r2SCAN gives the oxygen–oxygen complex (Oᵢ–Oᵢ) in alpha-Al₂O₃ (most stable geometry for each charge state) (remark: the supercell may bias an open shell's anisotropy; not checked against measurements) a slope of the formation energy with tensile biaxial strain in the (001) plane (charge +1, Fermi level at the valence band top) of -471 meV/%, a slope of the formation energy with tensile strain under uniaxial stress along [100] (charge +1, Fermi level at the valence band top, minimum over orientations) of -226 meV/% and a slope of the formation energy with tensile strain under uniaxial stress along [100] (charge +1, Fermi level at the valence band top, maximum over orientations) of -103 meV/%.
HSE06 predicts that Li on Zn's site next to Zn on Ga's site in InGaZnO4 in P2/m (with its cations ordered, in its lowest form at each charge) (remark: the supercell may bias an open shell's anisotropy; not checked against measurements) has a slope of the formation energy with tensile biaxial strain in the (001) plane (charge +1, Fermi level at the valence band top) of 21 meV/% and a slope of the formation energy with tensile strain under uniaxial stress along [100] (charge +1, Fermi level at the valence band top) of 5 meV/%.
r2SCAN gives F on O's site next to Ti on Hf's site in HfO2 in Pca21 (in its lowest form at each charge) (remark: the supercell may bias an open shell's anisotropy; not checked against measurements) a slope of the formation energy with tensile biaxial strain in the (001) plane (charge -1, Fermi level at the valence band top) of -12 meV/% and a slope of the formation energy with tensile strain under uniaxial stress along [100] (charge -1, Fermi level at the valence band top) of 20 meV/%.
r2SCAN predicts that silicon-site boron in α-quartz SiO₂ in P3₂21 (most stable geometry for each charge state) (remark: the supercell may bias an open shell's anisotropy; not checked against measurements) has a slope of the formation energy with tensile biaxial strain in the (001) plane (charge 0) of 23 meV/%, a slope of the formation energy with tensile strain under uniaxial stress along [100] (charge 0, minimum over orientations) of -4 meV/% and a slope of the formation energy with tensile strain under uniaxial stress along [100] (charge 0, maximum over orientations) of 36 meV/%.